Compound	Symmetry	System	Method	Result
Zr3Te2	I4/mmm	-	r²SCAN+rVV10	density of states within about 0.2 eV of the Fermi level 0.436 states/eV per atom
HfNi4Cu	F-43m	on the lattice of TaNi4Cu	optB86b-vdW	density of states within about 0.2 eV of the Fermi level 0.608 states/eV per atom
ordered In0.6Al0.4P0.4As0.6	Imm2	-	MS0	volume 25.2 Å³/atom
CaLaNiCu	Amm2	-	r²SCAN+rVV10	formation energy -0.14 eV/atom